Simulation summary

Q: What does DFT (PBEsol) give for CaFe2PAs (space group I4mm, no. 107) ([100] axis strained uniaxially by -2%)?
A: The density of states within about 0.2 eV of the Fermi level is 0.498 states/eV per atom, the energy relative to the unstrained cell is 4.238 meV/atom and the uniaxial stress, positive in tension is -4.274 GPa.

Task: estimate the r2SCAN+SOC result for NaIn (space group Fd-3m).
Answer: density of states within about 0.2 eV of the Fermi level 0.165 states/eV per atom and mean Fermi velocity 6.740 10⁵ m/s

Q: What does WC give for Pt4GeSi3 (space group R3m)?
A: The density of states within about 0.2 eV of the Fermi level is 0.235 states/eV per atom.

Q: What does rev-vdW-DF2 give for gallium(III) antimonide (space group P4/mmm, no. 123)?
A: The density of states within about 0.2 eV of the Fermi level is 0.457 states/eV per atom and the mean Fermi velocity is 10.84 10⁵ m/s.